Calculated properties

Compound & Space group & Method & Energy of formation [eV/atom] \\
\hline
orthorhombic ZrZn$_{2}$O$_{4}$ & No. 74 & DFT (PBEsol) & -2.2 \\